{"compound": "HfZr3P4", "space_group": "P3m1", "system": "neutral P interstitial, 32-atom cell", "method": "r²SCAN", "largest host-atom relaxation distance [Å]": 0.231}
{"compound": "lanthanum chromium aluminum sulfide (La3CrAlS7)", "space_group": "No. 173", "system": "neutral interstitial La, supercell of 24 atoms", "method": "r²SCAN", "largest host-atom relaxation distance [Å]": 1.502}
{"compound": "barium gold germanide (Ba2Au5Ge3)", "space_group": "No. 115", "system": "neutral Ar in an interstitial position, supercell of 30 atoms", "method": "r²SCAN", "largest host-atom relaxation distance [Å]": 1.141}
{"compound": "lanthanum molybdenum oxide (La2MoO6)", "space_group": "No. 14", "system": "neutral He in an interstitial position, supercell of 36 atoms", "method": "HSE06", "largest host-atom relaxation distance [Å]": 0.061}
{"compound": "Zr3NbCu2 intermetallic", "space_group": "No. 123", "system": "neutral Nb vacancy, supercell of 24 atoms", "method": "r²SCAN", "largest host-atom relaxation distance [Å]": 0.081}
{"compound": "Ga6AlBAs8", "space_group": "No. 6", "system": "neutral H in an interstitial position, supercell of 32 atoms", "method": "r²SCAN", "largest host-atom relaxation distance [Å]": 0.559}
{"compound": "cesium silver iridium chloride (Cs2AgIrCl6)", "space_group": "No. 225", "system": "neutral Cu in an interstitial position, supercell of 30 atoms", "method": "PBEsol", "largest host-atom relaxation distance [Å]": 1.032}
{"compound": "calcium hafnium niobium nitride (Ca4HfNb3N8)", "space_group": "No. 166", "system": "neutral H in an interstitial position, supercell of 32 atoms", "method": "r²SCAN", "largest host-atom relaxation distance [Å]": 0.137}